Simulation summary

## Sn3Fe2Mn [Cmmm]
DFT-r2SCAN results
minimal coincident interface area (MCIA) with InP(001) at 2% tolerance: 244 Å²
misfit strain for the best simple lattice match to InP(001): 9.7 %